DFT results

Calculations on GeSi₅C₅Sn (P3m1, No. 156) ((0001) plane strained biaxially by -0.5%) with revTPSS yield a density of states within about 0.4 eV of the Fermi level of 0.127 states/eV per atom.
With WC, we obtain for EuBi3 (P4/mmm) (+1.5% biaxial strain in the (001) plane, other dimensions held) a density of states within about 0.4 eV of the Fermi level of 1.147 states/eV per atom and a largest spin moment on one atom of 6.751 μB.
Calculations on Cu₃S₂Se (P-6m2, No. 187) (-2.4% strain applied along the [0001] axis) with GGA-PBEsol yield a density of states within about 0.4 eV of the Fermi level of 0.319 states/eV per atom and an energy relative to the unstrained cell of 5.827 meV/atom.
Calculations on IrNi5Cu2Al8 (Cmmm) (-2.4% uniaxial strain along [100]) with GGA-PBEsol yield a density of states within about 0.4 eV of the Fermi level of 0.355 states/eV per atom, an energy relative to the unstrained cell of 2.067 meV/atom and a uniaxial stress, positive in tension of -2.554 GPa.
Calculations on Ti₂NbVS₈ (Pmmm, No. 47) with SCAN yield a density of states within about 0.4 eV of the Fermi level of 0.371 states/eV per atom, a spin polarisation near the Fermi level of 51.42 % and a largest spin moment on one atom of 1.429 μB.
Calculations on Fe₆Co₅Ni (Cmmm, No. 65) with WC yield a density of states within about 0.4 eV of the Fermi level of 0.940 states/eV per atom, a spin polarisation near the Fermi level of -66.31 % and a largest spin moment on one atom of 2.773 μB.
Calculations on CuAuAg₆In₄ (Cm, No. 8) with r²SCAN yield a density of states within about 0.4 eV of the Fermi level of 0.277 states/eV per atom.
With GGA-PBE, we obtain for NiNb₂S₅ (Cmcm, No. 63) a density of states within about 0.4 eV of the Fermi level of 0.282 states/eV per atom.
With rVV10, we obtain for NbTe (P63/mmc) a density of states within about 0.4 eV of the Fermi level of 0.717 states/eV per atom.
With GGA-PBEsol, we obtain for TaTi3Zn2Si2 (Cmcm) a density of states within about 0.4 eV of the Fermi level of 0.591 states/eV per atom and an energy relative to the Fmm2 order of -22.20 meV/atom.
With GGA-PBEsol, we obtain for Fe₁₃Co₃ (P4/mmm, No. 123) a density of states within about 0.4 eV of the Fermi level of 0.781 states/eV per atom, a spin polarisation near the Fermi level of 7.92 % and a largest spin moment on one atom of 2.443 μB.
With rSCAN, we obtain for Hf2ZrNbO8 (Pmm2) (remark: doubtful) a density of states within about 0.4 eV of the Fermi level of 0.257 states/eV per atom.
Calculations on Ge₂GaSb₃Se₈ (C222, No. 21) with GGA-PBE yield a density of states within about 0.4 eV of the Fermi level of 0.358 states/eV per atom.
Calculations on Sn₅Ge (Cm, No. 8) ((010) plane strained biaxially by +1.2%) with GGA-PBEsol yield a density of states within about 0.4 eV of the Fermi level of 0.121 states/eV per atom, an energy relative to the unstrained cell of 1.996 meV/atom and a mean in-plane stress, positive in tension of 0.797 GPa.
With DFT-LDA, we obtain for LaCeB₈C₄ (I4/mmm, No. 139) a density of states within about 0.4 eV of the Fermi level of 0.433 states/eV per atom.
Calculations on VTaO₄ (I-4m2, No. 119) (ferromagnetic (101) sheets with alternating magnetization) with GGA-PBEsol (remark: doubtful) yield a density of states within about 0.4 eV of the Fermi level of 0.488 states/eV per atom.
Calculations on Nb₂Mo₂SSe₇ (P3m1, No. 156) ((0001) plane strained biaxially by +0.5%) with optB88-vdW yield a density of states within about 0.4 eV of the Fermi level of 0.384 states/eV per atom.
Calculations on CaMn₄O₈ (R-3m, No. 166) with GGA-PBE yield a density of states within about 0.4 eV of the Fermi level of 0.382 states/eV per atom, a spin polarisation near the Fermi level of -98.36 % and a largest spin moment on one atom of 2.397 μB.
Calculations on W2MoS9 (Cmmm) with GGA-PBEsol yield a density of states within about 0.4 eV of the Fermi level of 0.582 states/eV per atom.
Calculations on La-123 (La-123) (+1% strain applied along the [001] axis) with PBE+D3(BJ) (remark: doubtful) yield a density of states within about 0.4 eV of the Fermi level of 0.349 states/eV per atom.
With GGA-PBE, we obtain for Sn₅Ge₅Si₂ (Cm, No. 8) (+3.6% shear deformation between [100] and [010]) a density of states within about 0.4 eV of the Fermi level of 0.113 states/eV per atom, an energy relative to the unstrained cell of 4.150 meV/atom and a shear stress of 1.301 GPa.
Calculations on ZnCoNiO4 (Imma) with GGA-PBEsol yield a density of states within about 0.4 eV of the Fermi level of 0.382 states/eV per atom, a spin polarisation near the Fermi level of 58.31 % and a largest spin moment on one atom of 0.814 μB.
Calculations on NbSSe (P-3m1) (P-3m1 order with 10% unlike pairs) with PBE+D3(BJ) (remark: doubtful) yield a density of states within about 0.4 eV of the Fermi level of 0.688 states/eV per atom.
With GGA-PBE, we obtain for TaNb₅Mo₆Al₄ (C2, No. 5) ((001) plane strained biaxially by +1.2%) (remark: doubtful) a density of states within about 0.4 eV of the Fermi level of 0.868 states/eV per atom.
With GGA-PBE, we obtain for WZrC₂ (P3m1, No. 156) a density of states within about 0.4 eV of the Fermi level of 0.355 states/eV per atom.
Calculations on GdRu₄Ga₈ (I4/mmm, No. 139) with LDA (VWN) yield a density of states within about 0.4 eV of the Fermi level of 0.732 states/eV per atom, a spin polarisation near the Fermi level of -3.63 % and a largest spin moment on one atom of 6.914 μB.
Calculations on shandite Co₃Sn₂S₂ (spin-unpolarized) with WC yield a density of states within about 0.4 eV of the Fermi level of 0.574 states/eV per atom.
Calculations on ZrNb₃O₈ (Pmmm, No. 47) (cell parameters taken from ZrHf₃O₈) with WC yield a density of states within about 0.4 eV of the Fermi level of 0.644 states/eV per atom.
With rev-vdW-DF2, we obtain for LiAuSb (P4/nmm, No. 129) a density of states within about 0.4 eV of the Fermi level of 0.497 states/eV per atom and an energy relative to the F-43m order of 109.0 meV/atom.
Calculations on HfNb₃O₈ (Immm, No. 71) ((001) plane strained biaxially by -2.4%, remaining dimensions unchanged) with GGA-PBE yield a density of states within about 0.4 eV of the Fermi level of 0.429 states/eV per atom.
Calculations on Co₃NiSi₈ (C2/m, No. 12) ((001) plane strained biaxially by +1%) with GGA-PBE yield a density of states within about 0.4 eV of the Fermi level of 0.270 states/eV per atom, an energy relative to the unstrained cell of 2.131 meV/atom and a mean in-plane stress, positive in tension of 2.521 GPa.
With GGA-PBEsol, we obtain for Co3Pd2 (I4/mmm) (spins alternating (110) planes) a density of states within about 0.4 eV of the Fermi level of 2.059 states/eV per atom, a largest spin moment on one atom of 1.442 μB and an energy relative to the ferromagnetic start of 272.6 meV per Co atom.